When HgZn2Te3 (space group Cc) is calculated with Stillinger-Weber (force field), the bulk modulus is 49 GPa.
When TiPd5Cu2 (space group I4/mmm) is calculated with PBEsol, the bulk modulus is 196 GPa.
When SrAu4CuGa2 (space group R-3m) is calculated with PET-OMat-S (machine-learned potential), the bulk modulus is 65 GPa.
When Mg4In4Sn (space group I4/mmm) is calculated with MACE-MPA-0 (machine-learned potential), the bulk modulus is 39 GPa.
When TaIr2RuSi2 (space group I4mm) is calculated with HSE06, the bulk modulus is 299 GPa.
When Cu3Nb2O8 (space group P-1) is calculated with r²SCAN (remark: not the ground state), the bulk modulus is 117 GPa.
When HfCoGe2 (space group P4/nmm) is calculated with PET-OMat-S (machine-learned potential), the bulk modulus is 131 GPa.
We ran PBEsol on In2Al2PSb3 (space group Cm) and found that its bulk modulus is 53 GPa.